Calculated properties

At the harmonic transition-state theory on rev-vdW-DF2 level, the reaction Ru(dmpd)2* + O* → Ru(CH3C(CH2)CC(CH2)CH3)(dmpd)* + OH* on Ru(10-11) (dmpd: 2,4-dimethylpentadienyl) (remark: this method missed its lab check on barriers; close to its periodic image, so may depend on the cell's size) shows a log10 of the backward rate constant in s⁻¹ (300 °C, per site at unit coverages) of -20.9.

At the harmonic transition-state theory on r²SCAN+rVV10//rev-vdW-DF2 level, the surface reaction Si3H8* → SiH3SiHSiH3* + H* over CoSi(100) (Co/Si termination) at a Me-amd coverage of 3.2 per nm² (1.56 nm² cell, Me-amd: N,N'-dimethylacetamidinate) (remark: the same calculation in rev-vdW-DF2 missed its lab check on clean surfaces' barriers; the layer rearranges into a lower form than its reference; the layer has a lower arrangement that the search missed; the barrier may be far too high, as the path may not begin at the reactant's lowest pose; the slab's lower magnetic state isn't used) shows a log10 of the backward rate constant in s⁻¹ (300 °C, per site at unit coverages) of 8.4.

According to harmonic transition-state theory on rev-vdW-DF2, the reaction H2* → 2 H* on Ir(211) precovered with 9.1 O per nm² (1.09 nm² cell) (remark: this method missed its lab check on clean surfaces' barriers; the layer rearranges into a lower form than its reference; the layer has a lower arrangement that the search missed; the search may have missed a lower arrangement of the layer; the saddle is mainly another motion than the bond's breaking) has a log10 of the backward rate constant in s⁻¹ (300 °C, per site at unit coverages) of 7.8.

At the harmonic transition-state theory on RPBE//rev-vdW-DF2 level, the reaction HCOOH* → COOH* + H* on Mo(321) precovered with 7.2 Cl per nm² (1.11 nm² cell) (remark: the barrier may be too high, as the path starts above the reactants' lowest state) shows a log10 of the backward rate constant in s⁻¹ (300 °C, per site at unit coverages) of 3.6.

At the harmonic transition-state theory on RPBE//rev-vdW-DF2 level, the reaction Rh(CH2CHCCH2)(Cp)* → Rh(Cp)* + CH2CHCCH2* on Rh(211) (remark: an adsorbate's ring lies on the surface, and has nearly left its metal) shows a log10 of the backward rate constant in s⁻¹ (300 °C, per site at unit coverages) of 11.2.

According to harmonic transition-state theory on optB88-vdW//rev-vdW-DF2, the reaction Al(EtCp)I* → AlI* + (EtCp)* on Al-terminated NiAl(100) (remark: the same calculation in rev-vdW-DF2 missed its lab check on barriers; the barrier may be far too high, as the path may not begin at the reactant's lowest pose) has a log10 of the backward rate constant in s⁻¹ (300 °C, per site at unit coverages) of 0.4.

According to harmonic transition-state theory on RPBE//rev-vdW-DF2, SiH3OCH(CH3)2* → SiH2OCH(CH3)2* + H* on the Si/Ti-terminated C54-TiSi2(131) surface (lattice parameters a < b < c) has a log10 of the backward rate constant in s⁻¹ (300 °C, per site at unit coverages) of 8.0 and a log10 of the reaction probability per collision from the gas (300 °C) of -0.1.